DFT results

Crystal & System & Theory & Remark & Result \\
\hline
wurtzite-structure ZnO with 4.17% cation-site occupancy by indium and 2.08% charge-compensating metal-site vacancies & zero pressure, one Zn$_{45}$In$_{2}$O$_{48}$ SQS, single-domain state & r2SCAN+rVV10 & not checked against measurements & piezoelectric modulus e$_{33}$ 1.90 C/m²; piezoelectric modulus e$_{31}$ -0.57 C/m²; piezoelectric modulus e$_{15}$ -0.52 C/m²; clamped-film piezoelectric coefficient e$_{31}$,f -1.69 C/m² \\
charge-compensated Y/Sc co-doped polar orthorhombic ZrO$_{2}$ (Pca2_1) with Y on 6.25% and Sc on 6.25% of cation sites and vacancies on 3.12% of O sites & σ = 0, Zr$_{28}$Y$_{2}$Sc$_{2}$O$_{62}$ SQS (one configuration), monodomain, direction 1 = longest axis, direction 3 = +P defined from the fluorite structure & DFT (LDA) & not checked against measurements; a more distorted form of the stress-free polar phase is lower & piezoelectric modulus e$_{33}$ -0.95 C/m²; piezoelectric modulus e$_{31}$ 1.82 C/m²; piezoelectric modulus e$_{32}$ -1.53 C/m²; piezoelectric modulus e$_{15}$ 0.19 C/m²; piezoelectric modulus e$_{24}$ 0.98 C/m² \\
charge-compensated La/Gd co-doped polar orthorhombic Hf$_{0.5}$Zr$_{0.5}$O$_{2}$ (Pca2_1) with La on 3.12% and Gd on 3.12% of cation sites and vacancies on 1.56% of O sites & σ = 0, Hf$_{15}$Zr$_{15}$LaGdO$_{63}$ SQS (one configuration), monodomain, direction 1 = longest axis, direction 3 = +P defined from the fluorite structure & DFT-r2SCAN & not checked against measurements & piezoelectric modulus e$_{33}$ -1.43 C/m²; piezoelectric modulus e$_{31}$ -1.68 C/m²; piezoelectric modulus e$_{32}$ -1.74 C/m²; piezoelectric modulus e$_{15}$ -0.27 C/m²; piezoelectric modulus e$_{24}$ 0.63 C/m² \\
polar orthorhombic HfO$_{2}$ (space group 29) with cation-site Gd at 6.25% and compensating O vacancies on 1.56% of the O sublattice & coherently strained (111) film, 0% biaxial, disorder represented by one Hf$_{30}$Gd$_{2}$O$_{63}$ quasirandom cell, single ferroelectric domain, 1-axis long, 3-axis parallel to the fluorite-referenced polarization & DFT (LDA) & not checked against measurements & piezoelectric modulus e$_{33}$ -1.41 C/m²; piezoelectric modulus e$_{31}$ -1.06 C/m²; piezoelectric modulus e$_{32}$ -1.33 C/m²; piezoelectric modulus e$_{15}$ -0.11 C/m²; piezoelectric modulus e$_{24}$ 0.69 C/m² \\
polar orthorhombic (Pca21) HfO2 with Cr on 18.8% of the cation sites and compensating vacancies on 4.69% of the O sites & stress-free, one quasi-random Hf26Cr6O61 cell, single domain, axis 1 the long one and 3 along the polarization as counted from fluorite & DFT (LDA) & not checked against measurements & piezoelectric modulus e$_{33}$ -1.46 C/m²; piezoelectric modulus e$_{31}$ -0.46 C/m²; piezoelectric modulus e$_{32}$ -0.89 C/m²; piezoelectric modulus e$_{15}$ -0.28 C/m²; piezoelectric modulus e$_{24}$ 0.50 C/m² \\
polar orthorhombic (Pca21) HfO2 with Al on 12.5% of the cation sites and compensating vacancies on 3.12% of the O sites & (001) film at +2% biaxial strain, one quasi-random Hf28Al4O62 cell, single domain, axis 1 the long one and 3 along the polarization as counted from fluorite & DFT-PBEsol & not checked against measurements; a more distorted form of the stress-free polar phase is lower & piezoelectric modulus e$_{33}$ -2.60 C/m²; piezoelectric modulus e$_{31}$ -2.86 C/m²; piezoelectric modulus e$_{32}$ -1.32 C/m²; piezoelectric modulus e$_{15}$ -0.22 C/m²; piezoelectric modulus e$_{24}$ 0.41 C/m² \\
polar Pca2₁ phase of Hf$_{0.5}$Zr$_{0.5}$O$_{2}$ with 12.5 cat.% Ce & σ = 0, Hf$_{14}$Zr$_{14}$Ce$_{4}$O$_{64}$ SQS (one configuration), monodomain, direction 1 = longest axis, direction 3 = +P defined from the fluorite structure & DFT-HSE06 & not checked against measurements & piezoelectric modulus e$_{33}$ -1.44 C/m²; piezoelectric modulus e$_{31}$ -1.86 C/m²; piezoelectric modulus e$_{32}$ -1.55 C/m²; piezoelectric modulus e$_{15}$ -0.28 C/m²; piezoelectric modulus e$_{24}$ 0.58 C/m² \\
wurtzite-structure Al$_{0.67}$Sc$_{0.33}$N with 12.5% cation-site occupancy by germanium and 4.17% charge-compensating metal-site vacancies & zero pressure, one Al$_{24}$Sc$_{16}$Ge$_{6}$N$_{48}$ SQS, single-domain state & DFT-r2SCAN & not checked against measurements & piezoelectric modulus e$_{33}$ 2.20 C/m²; piezoelectric modulus e$_{31}$ -0.42 C/m²; piezoelectric modulus e$_{15}$ -0.24 C/m²; clamped-film piezoelectric coefficient e$_{31}$,f -1.55 C/m² \\